Computed values

transition-state theory on rev-vdW-DF2//r2SCAN+rVV10 predicts that the reaction Hf(OiPr)4 → Hf(OiPr)3* + OiPr* (Hf(OiPr)4 = tetraisopropoxohafnium) on pristine Ru(0001) (in-plane cell area 1.57 nm², pressure of the gas 10 Pa) (remark: this method missed its lab check on sticking probabilities; the product can fall back, so it assumes a further step that takes 1 s; the saddle may be that of another motion) has a log₁₀ of the net reaction rate per surface site (s⁻¹) at 150 °C, side reactions ignored of 0.5, a log₁₀ of the net reaction rate per surface site (s⁻¹) at 250 °C, side reactions ignored of 0.6, a log₁₀ of the net reaction rate per surface site (s⁻¹) at 350 °C, side reactions ignored of 0.8 and a log₁₀ of the net reaction rate per surface site (s⁻¹) at 450 °C, side reactions ignored of 0.8.

transition-state theory on r2SCAN+rVV10 gives the reaction Ru(CO)3(tmm·H)* + H2 → RuH(CO)3* + tmm·H2 on a-Al₂O₃ with chemisorbed Ru(CO)₃(tmm·H) (OH: 7.2 nm⁻², bound through O, formed from Ru(tmm)(CO)₃ + O-H*) (in-plane cell area 1.11 nm², pressure of the gas 10 Pa) (remark: not checked against measurements; one patch of a glass that a learned potential made; the precursor's own reaction is doubtful; the slab has a lower form) a log₁₀ of the net reaction rate per surface site (s⁻¹) at 150 °C, side reactions ignored of -12.0, a log₁₀ of the net reaction rate per surface site (s⁻¹) at 250 °C, side reactions ignored of -9.1, a log₁₀ of the net reaction rate per surface site (s⁻¹) at 350 °C, side reactions ignored of -7.1 and a log₁₀ of the net reaction rate per surface site (s⁻¹) at 450 °C, side reactions ignored of -5.7.